We ran PBEsol on Sb substituting for Te (Sb_{Te}) in MgCd3Te4 (P-43m, no. 215) (1/16 substitution) (remark: doubtful) and found that its total spin magnetic moment of the cell is 0.153 μ_B and its highest spin magnetic moment among all atomic sites is 0.026 μ_B.
When Pb substituting for Al (Pb_{Al}) in K2H2AlOF5 (Cmcm, no. 63) (1/4 substitution) is calculated with HLE17, the total spin magnetic moment of the cell is 1.013 μ_B and the highest spin magnetic moment among all atomic sites is 0.346 μ_B.
When neutral interstitial Sb (Sb_{i}) in LaPtSbO6 (P312, no. 149) (calculated in a cell of 54 atoms) is calculated with r²SCAN, the total spin magnetic moment of the cell is 1 μ_B and the highest spin magnetic moment among all atomic sites is 0.222 μ_B.
When a neutral interstitial Cu atom (Cu_{i}) in LaAuO3 (P21/m, no. 11) (calculated in a cell of 30 atoms) is calculated with BLYP, the total spin magnetic moment of the cell is 1 μ_B and the highest spin magnetic moment among all atomic sites is 0.373 μ_B.
When a neutral vacancy on the Sn sublattice (V_{Sn}) in SnGe2C (P-6m2, no. 187) (calculated in a cell of 32 atoms) is calculated with GAM (remark: doubtful: the moment doesn't fit the electron count, so bands are partly filled on this k-mesh), the total spin magnetic moment of the cell is 1.062 μ_B and the highest spin magnetic moment among all atomic sites is 0.165 μ_B.
We ran PBEsol on a neutral vacancy on the H sublattice (V_{H}) (6-fold site) in Rb3PtH5 (P4/mbm, no. 127) (calculated in a cell of 36 atoms) and found that its total spin magnetic moment of the cell is 1 μ_B and its highest spin magnetic moment among all atomic sites is 0.018 μ_B.
When a neutral vacancy on the Al sublattice (V_{Al}) (site 3 of 5) in ScAl5N6 (P3m1, no. 156) (calculated in a cell of 48 atoms) is calculated with r²SCAN+D3(BJ), the total spin magnetic moment of the cell is 3 μ_B and the highest spin magnetic moment among all atomic sites is 0.608 μ_B.
When Ti substituting for Fe (Ti_{Fe}) in K2TlFeO4 (I-4, no. 82) (1/4 substitution) is calculated with r²SCAN (remark: not the ground state; doubtful: the moment doesn't fit the electron count, so bands are partly filled on this k-mesh), the total spin magnetic moment of the cell is 14.41 μ_B and the highest spin magnetic moment among all atomic sites is 3.915 μ_B.
We ran PBEsol on Ti substituting for Ta (Ti_{Ta}) in Li2TaBiO6 (R3, no. 146) (1/4 substitution) and found that its total spin magnetic moment of the cell is 1 μ_B and its highest spin magnetic moment among all atomic sites is 0.170 μ_B.
When Sn substituting for I (Sn_{I}) (site 1 of 2) in RbAuI4O12 (C2, no. 5) (1/8 substitution) is calculated with HSE06 (remark: doubtful), the total spin magnetic moment of the cell is 0.000 μ_B and the highest spin magnetic moment among all atomic sites is 0.000 μ_B.
We ran rVV10 on Ga substituting for C (Ga_{C}) (site 3 of 4) in AgC4NH3I (P-1, no. 2) (1/16 substitution) and found that its total spin magnetic moment of the cell is 1 μ_B and its highest spin magnetic moment among all atomic sites is 0.182 μ_B.
When Te substituting for Cl in a sheet of CaZnAsCl (1 in 8) is calculated with HSEsol (remark: doubtful), the total spin magnetic moment of the cell is 0.000 μ_B and the highest spin magnetic moment among all atomic sites is 0.000 μ_B.
When a neutral vacancy on the Al sublattice (V_{Al}) (site 4 of 4) in Ga2Al4N3P3 (Cm, no. 8) (calculated in a cell of 48 atoms) is calculated with PBEsol+D3(BJ) (remark: doubtful), the total spin magnetic moment of the cell is 0.012 μ_B and the highest spin magnetic moment among all atomic sites is 0.001 μ_B.
We ran r²SCAN+D3(BJ) on Sn substituting for N in AgNCO (P21/m) (1 in 8) and found that its total spin magnetic moment of the cell is 1 μ_B and its highest spin magnetic moment among all atomic sites is 0.101 μ_B.
When a neutral vacancy on the Hf sublattice (V_{Hf}) (site 1 of 2) in Hf3Ni4As4 (Fmm2, no. 42) (calculated in a cell of 33 atoms) is calculated with r²SCAN, the total spin magnetic moment of the cell is 2.002 μ_B and the highest spin magnetic moment among all atomic sites is 0.473 μ_B.
When Te substituting for Cl (4-fold site) in KCl3 (P-1) (1 in 24) is calculated with r²SCAN-L, the total spin magnetic moment of the cell is 1.004 μ_B and the highest spin magnetic moment among all atomic sites is 0.425 μ_B.